Calculated properties

r2SCAN with semicore states predicts that an O atom (bonded to 2 In and 2 Ga at 2.04 to 2.20 Å) in amorphous InGaZnO4 (defect-free, quenched sample 6) (remark: such values missed their lab check; a learned potential made the glass) has a ¹⁷O NMR quadrupolar coupling parameter C_Q of 2.67 MHz.